{"compound": "Sb4AsTe4Br", "system": "neutral Sb vacancy (site 4 of 4) in a sheet, 20-atom cell, from the pure elements", "method": "GGA-PBE", "remark": "doubtful: it includes the strain energy of another functional's geometry", "E_f [eV]": 1.02}
{"compound": "Ir3Rh", "space_group": "I4/mmm, No. 139", "system": "neutral point defect v(Rh), rhodium-rich, 32 atoms/cell", "method": "GGA-PBEsol", "E_f [eV]": 1.94}
{"compound": "ceria (CeO2)", "space_group": "Fm-3m", "system": "neutral Ce vacancy, 24-atom cell, Ce-rich", "method": "PET-OMat-S (machine-learned potential)", "E_f [eV]": 16.46}
{"compound": "Ga2Al2N3As", "space_group": "Cm, No. 8", "system": "neutral point defect v(Al) (next to 4 N), vs. pure elements, 32 atoms/cell", "method": "PET-MAD-S 1.6 (machine-learned potential)", "E_f [eV]": 5.09}
{"compound": "B2PSb", "space_group": "P3m1, No. 156", "system": "neutral point defect P(i), vs. pure elements, 36 atoms/cell", "method": "GGA-PBEsol", "remark": "doubtful: it includes the strain energy of another functional's geometry", "E_f [eV]": 3.65}
{"compound": "PTO", "space_group": "P4mm, No. 99", "system": "neutral point defect v(Pb), vs. pure elements, 30 atoms/cell", "method": "GGA-PBEsol", "remark": "doubtful: it includes the strain energy of another functional's geometry", "E_f [eV]": 4.19}
{"compound": "MgZn2O3", "space_group": "R3, No. 146", "system": "neutral point defect v(O) (site 1 of 4), vs. pure elements, 24 atoms/cell", "method": "DFT-LDA", "remark": "doubtful: it includes the strain energy of another functional's geometry", "E_f [eV]": 4.63}
{"compound": "In4AsP3", "space_group": "P-43m, No. 215", "system": "neutral point defect v(P), vs. pure elements, 32 atoms/cell", "method": "GGA-PBEsol", "remark": "doubtful: it includes the strain energy of another functional's geometry", "E_f [eV]": 2.71}
{"compound": "bcc chromium", "system": "neutral point defect H(i), vs. pure elements, 32 atoms/cell", "method": "optB86b-vdW", "remark": "doubtful: it includes the strain energy of another functional's geometry", "E_f [eV]": 0.67}
{"compound": "O3-NaScO2", "system": "neutral point defect v(O), vs. pure elements, 28 atoms/cell", "method": "SevenNet-0 (machine-learned potential)", "E_f [eV]": 7.26}
{"compound": "In2Ga3AlN6", "space_group": "P3m1, No. 156", "system": "neutral point defect Al(In) (site 2 of 2), vs. pure elements, 36 atoms/cell", "method": "PET-OMat-S (machine-learned potential)", "E_f [eV]": -3.42}
{"compound": "Ga6Se3Te2S", "system": "neutral Te-on-Se antisite (site 1 of 2) in a sheet, 36-atom cell, from the pure elements", "method": "SCAN", "remark": "doubtful: it includes the strain energy of another functional's geometry", "E_f [eV]": 0.54}